Simulation summary

harmonic transition-state theory on rev-vdW-DF2 gives the reaction AlF3* → AlF2* + F* on Al-terminated Al3Ta(110) precovered with 8.6 C per nm² (1.4 nm² cell) (remark: this method missed its lab check on clean surfaces' barriers; the surface itself rearranges; the layer rearranges into a lower form than its reference; the layer has a lower arrangement that the search missed; counts from the reactant's rearranged layer; the top may be too high, as its layer is in a higher form than the reactant's; may include a further rebuilding of the surface) a base-10 logarithm of the forward reaction rate constant in s⁻¹ at 200 °C of 8.2, a base-10 logarithm of the forward reaction rate constant in s⁻¹ at 300 °C of 9.1 and a base-10 logarithm of the forward reaction rate constant in s⁻¹ at 400 °C of 9.8.
harmonic transition-state theory on r2SCAN+rVV10//rev-vdW-DF2 gives the breakup of the adsorbed Ir(hfac)(CO) complex into surface-bound Ir(CO) and hfac fragments on the iridium (100) surface (hfac: hexafluoroacetylacetonate) (remark: the same calculation in rev-vdW-DF2 missed its lab check on barriers; a bond is so stretched that an adsorbate may be little more than its pieces; the barrier may be too low, as DFT didn't follow the whole path) a base-10 logarithm of the forward reaction rate constant in s⁻¹ at 200 °C of 5.1, a base-10 logarithm of the forward reaction rate constant in s⁻¹ at 300 °C of 6.4 and a base-10 logarithm of the forward reaction rate constant in s⁻¹ at 400 °C of 7.3.
harmonic transition-state theory on optB88-vdW//rev-vdW-DF2 gives the surface step Rh(acac)3* → Rh(acac)2* + acac* on a slab of Rh(111) carrying 5.7 preadsorbed CO per nm² (1.57 nm² cell, acac: acetylacetonate) (remark: the same calculation in rev-vdW-DF2 missed its lab check on clean surfaces' barriers; the saddle has no imaginary mode on a rigid slab; DFT didn't follow the whole path; may be too fast, as any rise to the separated fragments isn't counted) a base-10 logarithm of the forward reaction rate constant in s⁻¹ at 200 °C of -1.3, a base-10 logarithm of the forward reaction rate constant in s⁻¹ at 300 °C of 1.3 and a base-10 logarithm of the forward reaction rate constant in s⁻¹ at 400 °C of 3.1.
harmonic transition-state theory on r2SCAN+rVV10//rev-vdW-DF2 predicts that the reaction CH3OH* → CH2OH* + H* on Mo(110) precovered with 2.9 (CH3)3CN per nm² (1.75 nm² cell) (remark: the same calculation in rev-vdW-DF2 missed its lab check on clean surfaces' barriers) has a base-10 logarithm of the forward reaction rate constant in s⁻¹ at 200 °C of 4.5, a base-10 logarithm of the forward reaction rate constant in s⁻¹ at 300 °C of 5.9, a base-10 logarithm of the forward reaction rate constant in s⁻¹ at 400 °C of 6.8, a 300 °C reverse rate constant per site at unit coverages, log10(k/s⁻¹) of -2.1 and a base-10 logarithm of the reaction probability per incident gas molecule at 300 °C, if not blocked by the layer of -6.0.
harmonic transition-state theory on optB88-vdW//rev-vdW-DF2 predicts that the reaction Ru(CO)2* → Ru(CO)* + CO* on Ru/Si-terminated CsCl-type RuSi(110) precovered with 8.2 SiCl per nm² (0.97 nm² cell) (remark: the same calculation in rev-vdW-DF2 missed its lab check on clean surfaces' barriers; the surface itself rearranges; the layer rearranges into a higher form than its reference, and a lower one may exist; the layer has a lower arrangement that the search missed; the barrier may be too high, as the path starts above the reactants' lowest state; the search may have missed a lower arrangement of the layer; the layer is metastable; no saddle was found on the path) has a base-10 logarithm of the forward reaction rate constant in s⁻¹ at 200 °C of 1.5, a base-10 logarithm of the forward reaction rate constant in s⁻¹ at 300 °C of 3.5 and a base-10 logarithm of the forward reaction rate constant in s⁻¹ at 400 °C of 5.0.
harmonic transition-state theory on rev-vdW-DF2 predicts that *CH₃N(CH₂)CH₃ → *CH₃N(CH)CH₃ + *H on the Al/Ru-terminated RuAl(110) facet (remark: this method missed its lab check on barriers) has a base-10 logarithm of the forward reaction rate constant in s⁻¹ at 200 °C of 11.7, a base-10 logarithm of the forward reaction rate constant in s⁻¹ at 300 °C of 11.9, a base-10 logarithm of the forward reaction rate constant in s⁻¹ at 400 °C of 12.1 and a 300 °C reverse rate constant per site at unit coverages, log10(k/s⁻¹) of 7.6.
harmonic transition-state theory on rev-vdW-DF2 gives the reaction Ru(Me-amd)2(CO)2* → Ru(Me-amd)2(CO)* + CO* on Ru(10-15) precovered with 1.8 Me-amd per nm² (1.69 nm² cell, Me-amd: N,N'-dimethylacetamidinate) (remark: this method missed its lab check on clean surfaces' barriers; may be too fast, as any rise to the separated fragments isn't counted) a base-10 logarithm of the forward reaction rate constant in s⁻¹ at 200 °C of 7.8, a base-10 logarithm of the forward reaction rate constant in s⁻¹ at 300 °C of 8.6 and a base-10 logarithm of the forward reaction rate constant in s⁻¹ at 400 °C of 9.2.
harmonic transition-state theory on optB88-vdW//rev-vdW-DF2 gives the reaction Al(N(CH3)2)(C2H5)2* → Al(N(CH3)2)(C2H5)* + C2H5* on Al-terminated D023-ZrAl3(110) (remark: the same calculation in rev-vdW-DF2 missed its lab check on barriers) a base-10 logarithm of the forward reaction rate constant in s⁻¹ at 200 °C of 11.5, a base-10 logarithm of the forward reaction rate constant in s⁻¹ at 300 °C of 11.9, a base-10 logarithm of the forward reaction rate constant in s⁻¹ at 400 °C of 12.1, a 300 °C reverse rate constant per site at unit coverages, log10(k/s⁻¹) of 8.8 and a reactive sticking coefficient at 300 °C (log10) of 0.0.
harmonic transition-state theory on optB88-vdW//rev-vdW-DF2 predicts that dissociation of surface-bound cyclo[CH(CH₂CH₃)CH₂CH₂CH₂CH₂] into cyclo[C(CH₂CH₃)CH₂CH₂CH₂CH₂]* and H* on NiAl(100) terminated by Al (remark: the same calculation in rev-vdW-DF2 missed its lab check on barriers; further bonds break past the saddle) has a base-10 logarithm of the forward reaction rate constant in s⁻¹ at 200 °C of 2.4, a base-10 logarithm of the forward reaction rate constant in s⁻¹ at 300 °C of 4.1, a base-10 logarithm of the forward reaction rate constant in s⁻¹ at 400 °C of 5.3, a 300 °C reverse rate constant per site at unit coverages, log10(k/s⁻¹) of 0.4 and a reactive sticking coefficient at 300 °C (log10) of -6.8.
harmonic transition-state theory on rev-vdW-DF2 gives dissociation of adsorbed C₂H₄ into 2 adsorbed CH₂ on the Al-terminated Ni₂Al₃(101̄1) surface (remark: this method missed its lab check on barriers) a base-10 logarithm of the forward reaction rate constant in s⁻¹ at 200 °C of -4.2, a base-10 logarithm of the forward reaction rate constant in s⁻¹ at 300 °C of -1.2, a base-10 logarithm of the forward reaction rate constant in s⁻¹ at 400 °C of 1.0, a 300 °C reverse rate constant per site at unit coverages, log10(k/s⁻¹) of -3.8 and a reactive sticking coefficient at 300 °C (log10) of -3.5.
harmonic transition-state theory on optB88-vdW//rev-vdW-DF2 predicts that the reaction SiH3Cl* → SiH3* + Cl* on Si-terminated C54-TiSi2(111) precovered with 4.4 CH3CH(CH3)O per nm² (1.36 nm² cell) (remark: the same calculation in rev-vdW-DF2 missed its lab check on clean surfaces' barriers; the surface itself rearranges; the layer rearranges into a lower form than its reference; an adsorbed state may be short-lived; the layer has a lower arrangement that the search missed; the saddle has no imaginary mode on a rigid slab; counts from the reactant's rearranged layer; the top may be too high, as its layer is in a higher form than the reactant's; the search may have missed a lower arrangement of the layer; further bonds break past the saddle) has a base-10 logarithm of the forward reaction rate constant in s⁻¹ at 200 °C of 0.1, a base-10 logarithm of the forward reaction rate constant in s⁻¹ at 300 °C of 1.8 and a base-10 logarithm of the forward reaction rate constant in s⁻¹ at 400 °C of 2.9.
harmonic transition-state theory on rev-vdW-DF2 gives the reaction AlH3(N(CH3)3)* → AlH3* + N(CH3)3* on Al/Rh-terminated RhAl(110) precovered with 5.9 Cl per nm² (1.01 nm² cell) (remark: this method missed its lab check on clean surfaces' barriers; the layer rearranges into a higher form than its reference, and a lower one may exist; the barrier may be too high, as the path starts above the reactants' lowest state; only an estimate, as no saddle converged; may be too fast, as any rise to the separated fragments isn't counted) a base-10 logarithm of the forward reaction rate constant in s⁻¹ at 200 °C of 2.6, a base-10 logarithm of the forward reaction rate constant in s⁻¹ at 300 °C of 4.6 and a base-10 logarithm of the forward reaction rate constant in s⁻¹ at 400 °C of 6.0.
harmonic transition-state theory on rev-vdW-DF2 gives SiH₂I₂* → SiHI₂* + H* over Si-terminated Mo₃Si(110) in the presence of 3.7 N(CH₃)₂ per nm² (1.35 nm² cell) (remark: this method missed its lab check on clean surfaces' barriers; the layer rearranges into a higher form than its reference, and a lower one may exist; the search may have missed a lower arrangement of the layer) a base-10 logarithm of the forward reaction rate constant in s⁻¹ at 200 °C of 10.3, a base-10 logarithm of the forward reaction rate constant in s⁻¹ at 300 °C of 10.8, a base-10 logarithm of the forward reaction rate constant in s⁻¹ at 400 °C of 11.2 and a 300 °C reverse rate constant per site at unit coverages, log10(k/s⁻¹) of 10.3.
harmonic transition-state theory on optB88-vdW//rev-vdW-DF2 predicts that the reaction NiCp(NO)* → Ni(cyclo[CCHCHCHCH])(NO)* + H* on Ni/Si-terminated NiSi(111) precovered with 5.2 Cl per nm² (1.16 nm² cell) (remark: the same calculation in rev-vdW-DF2 missed its lab check on clean surfaces' barriers; the layer rearranges into a higher form than its reference, and a lower one may exist; the barrier may be too high, as the path starts above the reactants' lowest state; the search may have missed a lower arrangement of the layer; may be too fast, as any rise to the separated fragments isn't counted) has a base-10 logarithm of the forward reaction rate constant in s⁻¹ at 200 °C of -10.8, a base-10 logarithm of the forward reaction rate constant in s⁻¹ at 300 °C of -6.5 and a base-10 logarithm of the forward reaction rate constant in s⁻¹ at 400 °C of -3.6.
harmonic transition-state theory on r2SCAN+rVV10//rev-vdW-DF2 gives the reaction SiH3Cl* → SiH3* + Cl* on Si-terminated tetragonal MoSi2(112) precovered with 6.5 Br per nm² (1.24 nm² cell) (remark: the same calculation in rev-vdW-DF2 missed its lab check on clean surfaces' barriers; the surface itself rearranges; the layer has a lower arrangement that the search missed; the barrier may be too high, as the path starts above the reactants' lowest state; the layer rearranges into a higher form than its reference, and a lower one may exist) a base-10 logarithm of the forward reaction rate constant in s⁻¹ at 200 °C of -11.5, a base-10 logarithm of the forward reaction rate constant in s⁻¹ at 300 °C of -7.4 and a base-10 logarithm of the forward reaction rate constant in s⁻¹ at 400 °C of -4.5.
harmonic transition-state theory on rev-vdW-DF2 predicts that the reaction Al(iPr-amd)I* → Al(iPr-amd)* + I* on Al/Cu-terminated η2-CuAl(001) (axes b < c < a) (iPr-amd: N,N'-diisopropylacetamidinate) (remark: this method missed its lab check on barriers) has a base-10 logarithm of the forward reaction rate constant in s⁻¹ at 200 °C of 8.1, a base-10 logarithm of the forward reaction rate constant in s⁻¹ at 300 °C of 8.9, a base-10 logarithm of the forward reaction rate constant in s⁻¹ at 400 °C of 9.5 and a 300 °C reverse rate constant per site at unit coverages, log10(k/s⁻¹) of 11.1.
harmonic transition-state theory on r2SCAN+rVV10//rev-vdW-DF2 predicts that the reaction Co(iPr-amd)2* → Co(iPr-amd)* + iPr-amd* on Co/Si-terminated CoSi2(110) (iPr-amd: N,N'-diisopropylacetamidinate) (remark: the same calculation in rev-vdW-DF2 missed its lab check on barriers; the surface itself rearranges; may be bound too weakly, as this method favours another spin; DFT didn't follow the whole path; further bonds break past the saddle) has a base-10 logarithm of the forward reaction rate constant in s⁻¹ at 200 °C of 9.6, a base-10 logarithm of the forward reaction rate constant in s⁻¹ at 300 °C of 10.2, a base-10 logarithm of the forward reaction rate constant in s⁻¹ at 400 °C of 10.6, a 300 °C reverse rate constant per site at unit coverages, log10(k/s⁻¹) of -19.7 and a reactive sticking coefficient at 300 °C (log10) of 0.0.
harmonic transition-state theory on r2SCAN+rVV10//rev-vdW-DF2 gives the reaction ScCp2Cl* → ScCp2* + Cl* on Al/Sc-terminated Al3Sc(111) precovered with 10.3 Sc per nm² (2.03 nm² cell) (remark: the same calculation in rev-vdW-DF2 missed its lab check on clean surfaces' barriers; the program warned about an electronic state; an adsorbed state may be short-lived; it may split as it lands; may include the slab's own magnetism; may be too fast, as any rise to the separated fragments isn't counted) a base-10 logarithm of the forward reaction rate constant in s⁻¹ at 200 °C of 12.0, a base-10 logarithm of the forward reaction rate constant in s⁻¹ at 300 °C of 12.1 and a base-10 logarithm of the forward reaction rate constant in s⁻¹ at 400 °C of 12.2.
harmonic transition-state theory on RPBE//rev-vdW-DF2 gives the reaction Hf(cyclo[CCHCHCHCH])Cp(NH)Cl* → Hf(cyclo[CCHCHCHCH])(NH)Cl* + (Cp)* on Hf/N-terminated HfN(100) a base-10 logarithm of the forward reaction rate constant in s⁻¹ at 200 °C of -5.7, a base-10 logarithm of the forward reaction rate constant in s⁻¹ at 300 °C of -2.5, a base-10 logarithm of the forward reaction rate constant in s⁻¹ at 400 °C of -0.2 and a 300 °C reverse rate constant per site at unit coverages, log10(k/s⁻¹) of -4.3.
harmonic transition-state theory on RPBE//rev-vdW-DF2 predicts that the reaction Co(tmeda)Cl* + Al(CH3)3Cl* → Co(tmeda)(CH3)Cl* + Al(CH3)2Cl* on Co(0001) (tmeda: tetramethylethylenediamine) (remark: a pose with a barely broken bond is lower; a bond is so stretched that an adsorbate may be little more than its pieces; the barrier may be far too high, as the path may not begin at the reactant's lowest pose; the path's real top is probably higher; only an estimate, as no saddle converged; a reactant or product has no intact minimum) has a log10 of the forward rate constant in s⁻¹ at 200 °C, per site at unit coverages of -2.2, a log10 of the forward rate constant in s⁻¹ at 300 °C, per site at unit coverages of 0.1 and a log10 of the forward rate constant in s⁻¹ at 400 °C, per site at unit coverages of 1.8.
harmonic transition-state theory on optB88-vdW//rev-vdW-DF2 predicts that the reaction Cu(dmap)2* → Cu(dmap)* + dmap* on Al-terminated θ-CuAl2(001) precovered with 2.7 C2H5 per nm² (1.83 nm² cell, dmap: 1-dimethylamino-2-propoxide) (remark: the same calculation in rev-vdW-DF2 missed its lab check on clean surfaces' barriers; the surface itself rearranges; an adsorbed state may be short-lived; the saddle has no imaginary mode on a rigid slab; may be too fast, as any rise to the separated fragments isn't counted) has a base-10 logarithm of the forward reaction rate constant in s⁻¹ at 200 °C of 12.1, a base-10 logarithm of the forward reaction rate constant in s⁻¹ at 300 °C of 12.2 and a base-10 logarithm of the forward reaction rate constant in s⁻¹ at 400 °C of 12.2.
harmonic transition-state theory on rev-vdW-DF2 gives the reaction W(CH3)6* → W(CH3)5* + CH3* on Si-terminated tetragonal WSi2(112) precovered with 14.5 Si per nm² (1.24 nm² cell) (remark: this method missed its lab check on clean surfaces' barriers; an adsorbed state may be short-lived; the search may have missed a lower arrangement of the layer; may be too fast, as any rise to the separated fragments isn't counted) a base-10 logarithm of the forward reaction rate constant in s⁻¹ at 200 °C of 6.5, a base-10 logarithm of the forward reaction rate constant in s⁻¹ at 300 °C of 7.8 and a base-10 logarithm of the forward reaction rate constant in s⁻¹ at 400 °C of 8.8.